Computed values

| formula | space group | method | Fermi-level density of states [per eV per atom] |
|---|---|---|---|
| Na3HgF6 | R3 | r²SCAN | 0.87 |
| LaMgPtAl | Cmc2_1 | r²SCAN | 0.40 |
| V4Fe4Ir5 | I4/m | r²SCAN | 0.81 |
| Mg2Ni3Al | R-3m | r²SCAN | 0.35 |
| La3PdC | C2/m | r²SCAN | 0.85 |
| double perovskite Sr2LuIrO6 | - | r²SCAN | 0.32 |
| Sc4PdSnO | Cmcm | r²SCAN | 0.45 |
| YPt2Cu | P4/mmm | r²SCAN | 0.16 |
| CaAu2Zn | Pnma | r²SCAN | 0.36 |
| Hf3NbB4 | Amm2 | r²SCAN | 0.38 |
| AuIn6Sn2 | P-62m | r²SCAN | 0.40 |
| Ag3Zn8 | C2/m | r²SCAN | 0.21 |
| Sc4PN2 | Cmcm | r²SCAN | 0.40 |
| Pt8In2Bi | P4/mmm | r²SCAN | 0.46 |
| HfFe8Al3 | P3m1 | r²SCAN | 0.49 |
| La4AuZn3 | P4/mmm | r²SCAN | 0.90 |
| MnPd9Ag2 | P4/mmm | r²SCAN | 0.85 |
| V5CrRu6 | Cmmm | r²SCAN | 0.83 |
| SrAl2Sn2 | I4/mmm | r²SCAN | 0.21 |
| Cs4OsH6 | Im-3m | r²SCAN+rVV10 | 0.35 |
| cobalt monogermanide | P6/mmm | r²SCAN | 0.33 |
| LaZnGa4 | Cmcm | r²SCAN | 0.34 |
| Na3Zn2PdO6 | C2/m | r²SCAN | 0.61 |
| Sr2Ag3InSb4 | P-4m2 | r²SCAN+rVV10 | 0.20 |